First-principles data

## the aqueous cleavage of the Si-N bond of Si(NH2)3-NHSiH3 (a cluster model of silicon nitride) by HCl, 3 further explicit waters, etchant at 1 mol/L, its parts already together, associative path
LC-ωPBE-D3(BJ)/SMD//B3LYP-D4 results
remark: this method missed its lab check; the change with temperature is unreliable; probably overstates the barrier, as another protonated group would leave first; ωB97M-V's Si-N barriers are far below those from measured etch rates
per-bond log10 TST rate (rate in s⁻¹) for 1 M preassociated etchant at T = 80 °C: -7.9

## aqueous cleavage of the Si-N bond of Si(NH2)2-NH in the ring Si(NH2)2NH(SiH2NH) (a cluster model of silicon nitride) by HF with H3O⁺, 3 extra explicit H2O, [preassociated etchant] = 1 M, associative mechanism
LC-ωPBE-D3(BJ)/SMD//B3LYP-D4 results
remark: this method missed its lab check; the change with temperature is unreliable; ωB97M-V's Si-N barriers are far below those from measured etch rates
per-bond log10 TST rate (rate in s⁻¹) for 1 M preassociated etchant at T = 80 °C: 10.5

## HF₂⁻-induced Si–Si bond breaking in water at a Si(OH)-Si vertex of the H-passivated Si10 cage mimicking Si(111), microsolvated by 3 extra waters, 1 mol/L etchant, associative route
PBE0-D3(BJ)/SMD//B3LYP-D4 results
remark: this method missed its lab check; the change with temperature is unreliable
common logarithm of the transition-state theory (TST) rate per bond per second in 1 molar etchant at 80 °C: -0.2

## aqueous cleavage of the Zn-O bond of Zn(OH)(H2O)2-OZn(OH)(H2O)2 (a cluster model of an oxide of In, Ga, Zn or Sn, such as IGZO or ITO) by HF2⁻ with NH4⁺, 3 extra explicit H2O, [preassociated etchant] = 1 M, via initial coordination of the entering group to the metal
r2SCAN-D4/SMD//B3LYP-D4 results
remark: this method missed its lab check; the change with temperature is unreliable; the metal has fewer neighbors than in many solids, so may react far more easily than its film; the metal may hold too few waters; ωB97M-V's barriers on metals are below measured ones; forms with a further bridge, which can be much lower, were left out
per-bond log10 TST rate (rate in s⁻¹) for 1 M preassociated etchant at T = 80 °C: 7.5